First-principles data

Crystal & Space group & Case & Method & Remark & Defect formation energy [eV] \\
\hline
Sn₃Ge₃Si₄ & Cm, no. 8 & neutral missing germanium atom (next to 1 Ge and 3 Sn), 30-site supercell, all Δμ = 0 relative to the elemental phases & DFT (r2SCAN) & doubtful: it includes the strain energy of another functional's geometry & 1.92 \\